Computed values

LaCu5P3 (No. 63) | r2SCAN meta-GGA | ΔHf: -0.52 eV/atom
Ag3TaTe3Se (Pmn21) | r2SCAN meta-GGA | calculated min. direct gap: 0.94 eV
NbGe2 (P6222) | r²SCAN, harmonic | r2SCAN-calculated lowest optical vibrational frequency at Γ (minus sign for imaginary modes): 104 cm-1 | maximum Γ-point phonon frequency ω_max (r²SCAN, no non-analytic term correction): 260 cm-1 | minimum r2SCAN phonon frequency at cell-doubling zone-boundary points (negative if imaginary): 71 cm-1 | phonon ω_min (r2SCAN, negative if imaginary, else 0): 0 cm-1 | highest r2SCAN phonon frequency: 273 cm-1 | centre of gravity of the r²SCAN vibrational density of states: 178 cm-1
BeCN2 (No. 14) | r2SCAN meta-GGA | G-modulus: 115 GPa | modulus of elasticity: 288 GPa
V16Cd8C11(0001) surface (No. 166) | DFT (PBEsol) | E_vac − EF: 4.44 eV
Al12O17(10-10) surface (No. 186) | r2SCAN meta-GGA | γ_surf: 1.32 J/m^2
HfTi2Nb2C4As (R-3m) | r2SCAN meta-GGA | surface formation energy of the most favourable termination of the easiest face at the C-rich extreme: 1.21 J/m^2 | work function of the most stable termination of the lowest-energy surface in the C-rich limit: 5.58 eV
ZnGeN2 (No. 29) | r2SCAN meta-GGA | G-modulus: 104 GPa | modulus of elasticity: 262 GPa
Hg2ZnBr2Cl2 (No. 5) | r²SCAN+rVV10 | calculated electronic band gap: 2.80 eV
AgRhS2 (No. 166), start: r²SCAN | G₀W₀@r²SCAN | G0W0-corrected r2SCAN minimum direct band gap: 1.63 eV | difference between the direct and fundamental band gaps (G0W0 from r2SCAN): 0.30 eV
Ba6LaO7 (No. 139) | SCAN | net magnetization: 0.00 μ_B/atom
Ca3BN3 (No. 123) | HSE06 hybrid DFT | calculated min. direct gap: 1.34 eV